## tetragonal ZrCu₂Ge₂ [I4/mmm], H in an interstitial position
DFT-r2SCAN results
E_bind (single H interstitial): -1.04 eV
ΔV on adding one H atom: 5.1 Å3
change in total magnetic moment of the cell on adding one H atom: 0.00 μ_B

## BN [F-43m], interstitial H
DFT-r2SCAN results
E_bind (single H interstitial): -5.24 eV
ΔV on adding one H atom: 5.3 Å3
change in total magnetic moment of the cell on adding one H atom: 1 μ_B

## trigonal KNaCdTe₂ [P3m1], H in an interstitial position
r2SCAN+rVV10 results
E_bind (single H interstitial): -1.40 eV
ΔV on adding one H atom: 11.2 Å3
change in total magnetic moment of the cell on adding one H atom: 1 μ_B

## Co2SnGe [P21/c], interstitial H
DFT-r2SCAN results
remark: in a cell of 16 atoms, may include the filling of a band
E_bind (single H interstitial): -0.14 eV

## HfTa16B4C15 [P-3m1], interstitial H
DFT-r2SCAN results
E_bind (single H interstitial): -1.80 eV
ΔV on adding one H atom: 2.7 Å3
change in total magnetic moment of the cell on adding one H atom: 0.00 μ_B

## cubic Ni₇Pt [Fm3̄m], H in an interstitial position
DFT-r2SCAN results
E_bind (single H interstitial): -0.16 eV
ΔV on adding one H atom: 2.0 Å3

## tetragonal BeGa₂SnAs₄ [I4̄], H in an interstitial position
DFT-r2SCAN results
remark: may include the filling of a band
E_bind (single H interstitial): -1.75 eV

## CaGa2N2 [R-3m], interstitial H
DFT-r2SCAN results
remark: may include the filling of a band
E_bind (single H interstitial): -1.83 eV